1. ZrO₂ in the antipolar Pbca structure, dual-substituted on the cation sublattice with 12.5% Y and 6.25% W, zero stress, one Zr₂₆Y₄W₂O₆₄ special quasirandom structure (SQS): DFT-LDA (remark: not checked against measurements) E − E_Pca2_1 -8.9 meV per formula unit
2. the reaction Hf(CH3O)(MeCp)* → Hf(MeCp)* + CH3O* on Hf/N-terminated HfN(100): optB88-vdW//rev-vdW-DF2 (remark: this method puts whole depositions too far uphill) ΔEr (each adsorbed species calculated separately) 1.05 eV
3. bare (101̄0) face of AlN, F atom (bonded to Al of the surface; the higher in binding energy of 2 such) of reacted MoF6 (split into F4Mo (on Al and N) and 2 × F (on Al)), areal coverage of 1.08 per square nanometer: r²SCAN ΔSCF on r²SCAN+rVV10 geometries (remark: not checked against measurements; other products may be lower) EB(F 1s) − EB(F 1s, F bonded to Mo in MoF₆ gas) -3.92 eV, F 1s binding-energy shift excluding final-state relaxation, relative to F bound to Mo in gaseous MoF₆ -3.69 eV, final-state relaxation contribution to the F 1s chemical shift from fluorine bonded to molybdenum in the free MoF₆ molecule -0.23 eV
4. InGaZnO₄ in a low-density amorphous state at 5.24 g/cm³, O atom (neighbours Zn at 1.86 Å (which has 3 O), Zn at 1.89 Å (4 O), In at 2.05 Å (5 O)), quenched sample no. 8, free of defects, convolved with a 1 eV broadening function, energies calibrated on the observed peak of ZnO: r²SCAN with a full core hole (remark: such values missed their lab check; a learned potential made the glass) X-ray absorption peak energy Ep (O K edge, 5th of 5 peaks) 545.4 eV
5. N_O point defect close to the interface of amorphous Al₂O₃ on amorphous InGa₃Zn₂O₈, at a depth of 1.1 Å in amorphous InGa₃Zn₂O₈ from interface 1, with 2 Ga and 1 In nearest neighbors: hybrid DFT (HSE06) (remark: one site in one model; its depth differs with its charge; this method missed its lab check) A_iso(14N) of the atom with the highest spin population, q = +4 49.7 MHz
6. CC(O)O(ads) → CO₂(ads) + C(ads) on Pt(111): r²SCAN+rVV10//rev-vdW-DF2 (remark: not checked against measurements) ΔEr (each adsorbed species calculated separately) -0.71 eV
7. reaction of MoH₃Cl₂ with H₂ to form MoH₄Cl and HCl in the gas phase: ωB97X-D3(BJ) length of the new molybdenum–hydrogen bond in the first reaction product 1.64 Å, Mayer bond order of the first product's new molybdenum–hydrogen bond 0.92, Hirshfeld charge of Mo in the first product 0.52 e, length of the newly formed H–Cl bond in the second product 1.28 Å, H-Cl Mayer BO (bond formed, product 2) 0.99
8. amorphous ternary oxide containing indium and gallium in a mole ratio of 1 to 1, H atom (of a hydroxyl; nearest O at 0.974 and 2.43 Å; its O has Ga at 1.92 Å (which has 4 O), In at 2.17 Å (5 O)) at interstitial H (charge -1; as a hydroxyl; nearest metals Ga at 2.4 Å, In at 2.7 Å, In at 2.8 Å, Ga at 3.0 Å and Ga at 3.1 Å): DFT (r2SCAN) (remark: such values missed their lab check, which had only other elements; a learned potential made the glass; it may ionize in a larger cell; metals trap two of the electrons, and in HSE06 such forms are almost never as stable as charge +1) ²H quadrupole coupling constant C_Q 0.277 MHz, asymmetry parameter η of the electric field gradient tensor 0.07
9. cubic diamond (C), oxygen–nitrogen defect pair (OC–NC), charge 0, spin 1/2, about Cs symmetry, nucleus: C with 4 C at 1.49 to 1.55 Å, 1.49 Å from the atom with the most spin: hybrid DFT (HSE06) A_iso(¹³C) -23.3 MHz, ¹³C anisotropic hyperfine parameter b (A∥ = a + 2b) 0.88 MHz, spin density integrated over the atom's Voronoi cell -0.007 electrons, PAW-sphere s spin population of the atom -0.004 electrons, p-projected spin magnetization within the atom's PAW sphere -0.018 electrons
10. transition state of the gas-phase abstraction Ru(acac)3 + H → Ru(CH3C(O)CHC(CH2)O)(acac)2 + H2, triplet path; acac: acetylacetonate: ωB97X-D3(BJ) modulus of the imaginary frequency ω‡ 1492 1/cm, net charge of the first reactant fragment from Hirshfeld population analysis 0.01 e, net spin population (α − β) on the first reactant moiety 1.54
11. pristine (110) surface of rutile TiO₂, ordered monolayer of the carboxylic acid C12H25NO2 (R-COOH → RCOO* + H*, R = 11-aminoundecyl, H* on a surface anion), molecular coverage 3.49 nm⁻², 2 per periodic cell: rev-vdW-DF2 (remark: this kind of calculation missed its lab check; sensitive to the slab's thickness; such tilts were far too large; protons moved, so the layer isn't quite the equation's product) average inclination of the tails to the substrate normal 52.5 °
12. B solute diffusion along the fcc-Rh Σ7 (321)/[1̄11] symmetric tilt GB: RPBE (remark: the same calculation in r2SCAN missed its lab check) B interstitial migration barrier along [1̄11] 1.01 eV, B interstitial migration barrier along [14̄5] 1.56 eV